Simulation summary

r²SCAN run on HoBi₂O₄Br [P4/mmm, tetragonal], (102) facet, outermost layer O, subsurface O and Bi (remark: 4f levels left out) finished: isotropic part of the surface stress tensor (positive for tension) = 1.0 N/m
r²SCAN+rVV10 run on Ge₃As₂Se₆ [R3̄m, rhombohedral], (011̄11) facet, outermost layer Se, subsurface Ge₃As₂Se₄ finished: isotropic part of the surface stress tensor (positive for tension) = -0.5 N/m